DFT results

r²SCAN run on NbNi6Al [P63/mmc], (10-10) surface, no spin finished: E_surf = 2.40 J/m²
r²SCAN run on HfW4C5 [P63/mmc] finished: enthalpy of formation = -0.31 eV per atom
r²SCAN run on Er2AgO4 [Cmce] (remark: 4f moments left out) finished: maximum local magnetic moment = 0.20 μ_B, magnetization = 0.00 T, ferromagnetic stabilization energy relative to the lowest competing magnetic order = -12 meV per magnetic atom
r²SCAN run on Zr14O3N13 [Pm] finished: ρ = 6.69 g/cc, cohesive energy = 7.15 eV per atom, density of states at the Fermi energy = 0.124 per eV per atom